Q: What does r²SCAN give for ZrPt8 in I4/mmm?
A: The density of states within about 0.4 eV of the Fermi level is 0.810 states/eV per atom.

Task: estimate the HISS result for the (11-20) surface of CaBSi in P-6m2 (8.8 Å film) (remark: doubtful: it includes the strain energy of another functional's geometry).
Answer: surface energy 1.6 J/m2

Experimentally, Cu2ZnSiTe4 (I-42m) has a band gap of 1.47 eV (stannite, 300 K, direct).
Q: What does HSE06 give for stannite Cu2ZnSiTe4?
A: The theoretical widest gap near the Fermi level is 1.089 eV and the theoretical gap between filled and empty levels is 1.089 eV.

Q: What does PBEsol+SOC give for a gallium-for-molybdenum substitution in 2H-MoS2 (site fraction 1/8)?
A: The theoretical widest gap near the Fermi level is 0.579 eV and the theoretical gap between filled and empty levels is 0.000 eV.